Simulation summary

compound  case  theory  result
single gas-phase pair of neutral Nb and Bi atoms  most stable electronic state found  scalar-relativistic r²SCAN  energy of the next electron configuration found above the lowest (0.5 Å apart) 0.47 eV; energy of the next electron configuration found above the lowest (1.2 Å apart) 0.49 eV; energy of the next electron configuration found above the lowest (1.3 Å apart) 0.09 eV; energy of the next electron configuration found above the lowest (1.4 Å apart) 0.25 eV; energy of the next electron configuration found above the lowest (1.5 Å apart) 0.15 eV; energy of the next electron configuration found above the lowest (1.8 Å apart) 0.83 eV
single gas-phase pair of neutral Cr and I atoms  most stable electronic state found  scalar-relativistic r²SCAN  energy of the next electron configuration found above the lowest (0.35 Å apart) 0.05 eV; energy of the next electron configuration found above the lowest (0.4 Å apart) 0.01 eV; energy of the next electron configuration found above the lowest (0.7 Å apart) 0.89 eV; energy of the next electron configuration found above the lowest (1 Å apart) 0.43 eV; energy of the next electron configuration found above the lowest (1.1 Å apart) 0.23 eV; energy of the next electron configuration found above the lowest (1.2 Å apart) 0.46 eV
single gas-phase pair of neutral Rb and Nb atoms  most stable electronic state found  scalar-relativistic r²SCAN  energy of the next electron configuration found above the lowest (0.3 Å apart) 0.59 eV; energy of the next electron configuration found above the lowest (0.5 Å apart) 0.58 eV; energy of the next electron configuration found above the lowest (0.6 Å apart) 0.84 eV; energy of the next electron configuration found above the lowest (0.7 Å apart) 0.73 eV; energy of the next electron configuration found above the lowest (0.8 Å apart) 0.14 eV; energy of the next electron configuration found above the lowest (0.9 Å apart) 0.16 eV
an isolated pair of neutral P and Xe atoms  lowest electronic state found  scalar-relativistic r²SCAN  energy of the next electron configuration found above the lowest (2.8 Å apart) 0.81 eV
pair of neutral O atoms in vacuum  most stable electronic state found  scalar-relativistic r²SCAN  energy of the next electron configuration found above the lowest (0.25 Å apart) 0.50 eV; energy of the next electron configuration found above the lowest (0.3 Å apart) 0.51 eV; energy of the next electron configuration found above the lowest (0.35 Å apart) 0.27 eV; energy of the next electron configuration found above the lowest (0.4 Å apart) 0.21 eV; energy of the next electron configuration found above the lowest (0.45 Å apart) 0.16 eV; energy of the next electron configuration found above the lowest (0.5 Å apart) 0.09 eV
single gas-phase pair of neutral Mo and Cs atoms  most stable electronic state found  scalar-relativistic r²SCAN  energy of the next electron configuration found above the lowest (0.4 Å apart) 0.98 eV; energy of the next electron configuration found above the lowest (0.5 Å apart) 0.25 eV; energy of the next electron configuration found above the lowest (0.6 Å apart) 0.02 eV; energy of the next electron configuration found above the lowest (0.7 Å apart) 0.39 eV; energy of the next electron configuration found above the lowest (0.8 Å apart) 0.64 eV; energy of the next electron configuration found above the lowest (1.1 Å apart) 0.03 eV
an isolated pair of neutral H and Y atoms  lowest electronic state found  scalar-relativistic r²SCAN  energy of the next electron configuration found above the lowest (1.2 Å apart) 0.58 eV; energy of the next electron configuration found above the lowest (1.3 Å apart) 0.48 eV; energy of the next electron configuration found above the lowest (1.4 Å apart) 0.40 eV; energy of the next electron configuration found above the lowest (1.5 Å apart) 0.32 eV
single gas-phase pair of neutral Sn and Ir atoms  most stable electronic state found  scalar-relativistic r²SCAN  energy of the next electron configuration found above the lowest (1.2 Å apart) 0.93 eV; energy of the next electron configuration found above the lowest (1.3 Å apart) 0.25 eV; energy of the next electron configuration found above the lowest (1.4 Å apart) 0.90 eV; energy of the next electron configuration found above the lowest (1.8 Å apart) 0.14 eV; energy of the next electron configuration found above the lowest (2 Å apart) 0.56 eV; energy of the next electron configuration found above the lowest (2.2 Å apart) 0.69 eV
an isolated pair of neutral Rb and Xe atoms  lowest electronic state found  scalar-relativistic r²SCAN  energy of the next electron configuration found above the lowest (1.1 Å apart) 0.08 eV; energy of the next electron configuration found above the lowest (1.2 Å apart) 0.88 eV; energy of the next electron configuration found above the lowest (1.3 Å apart) 0.73 eV; energy of the next electron configuration found above the lowest (1.4 Å apart) 0.09 eV; energy of the next electron configuration found above the lowest (1.5 Å apart) 0.13 eV; energy of the next electron configuration found above the lowest (1.6 Å apart) 0.61 eV
single gas-phase pair of neutral O and Pd atoms  most stable electronic state found  scalar-relativistic r²SCAN  energy of the next electron configuration found above the lowest (0.9 Å apart) 0.95 eV; energy of the next electron configuration found above the lowest (1 Å apart) 0.92 eV; energy of the next electron configuration found above the lowest (1.1 Å apart) 0.71 eV; energy of the next electron configuration found above the lowest (1.2 Å apart) 0.49 eV; energy of the next electron configuration found above the lowest (1.3 Å apart) 0.31 eV; energy of the next electron configuration found above the lowest (1.4 Å apart) 0.20 eV
an isolated pair of neutral H and Rb atoms  lowest electronic state found  scalar-relativistic r²SCAN  energy of the next electron configuration found above the lowest (1 Å apart) 0.01 eV; energy of the next electron configuration found above the lowest (1.1 Å apart) 0.38 eV; energy of the next electron configuration found above the lowest (1.2 Å apart) 0.81 eV
single gas-phase pair of neutral F and W atoms  most stable electronic state found  scalar-relativistic r²SCAN  energy of the next electron configuration found above the lowest (0.2 Å apart) 0.90 eV; energy of the next electron configuration found above the lowest (0.25 Å apart) 0.71 eV; energy of the next electron configuration found above the lowest (0.35 Å apart) 0.22 eV; energy of the next electron configuration found above the lowest (0.4 Å apart) 0.04 eV; energy of the next electron configuration found above the lowest (0.45 Å apart) 0.06 eV; energy of the next electron configuration found above the lowest (0.5 Å apart) 0.24 eV
single gas-phase pair of neutral K and Zr atoms  most stable electronic state found  scalar-relativistic r²SCAN  energy of the next electron configuration found above the lowest (2.2 Å apart) 0.33 eV; energy of the next electron configuration found above the lowest (2.4 Å apart) 0.23 eV; energy of the next electron configuration found above the lowest (2.6 Å apart) 0.23 eV; energy of the next electron configuration found above the lowest (2.8 Å apart) 0.25 eV
single gas-phase pair of neutral Si and Sr atoms  most stable electronic state found  scalar-relativistic r²SCAN  energy of the next electron configuration found above the lowest (0.25 Å apart) 0.10 eV; energy of the next electron configuration found above the lowest (0.3 Å apart) 0.55 eV; energy of the next electron configuration found above the lowest (0.5 Å apart) 0.77 eV; energy of the next electron configuration found above the lowest (0.6 Å apart) 0.60 eV; energy of the next electron configuration found above the lowest (0.7 Å apart) 0.03 eV; energy of the next electron configuration found above the lowest (1 Å apart) 0.17 eV
single gas-phase pair of neutral Ne and W atoms  most stable electronic state found  scalar-relativistic r²SCAN  energy of the next electron configuration found above the lowest (2.4 Å apart) 0.70 eV; energy of the next electron configuration found above the lowest (2.6 Å apart) 0.72 eV; energy of the next electron configuration found above the lowest (2.8 Å apart) 0.70 eV; energy of the next electron configuration found above the lowest (3 Å apart) 0.68 eV
pair of neutral Ar atoms in vacuum  most stable electronic state found  scalar-relativistic r²SCAN  energy of the next electron configuration found above the lowest (0.15 Å apart) 0.59 eV; energy of the next electron configuration found above the lowest (0.25 Å apart) 0.55 eV; energy of the next electron configuration found above the lowest (0.3 Å apart) 0.40 eV; energy of the next electron configuration found above the lowest (0.35 Å apart) 0.14 eV; energy of the next electron configuration found above the lowest (0.4 Å apart) 0.84 eV; energy of the next electron configuration found above the lowest (0.7 Å apart) 0.08 eV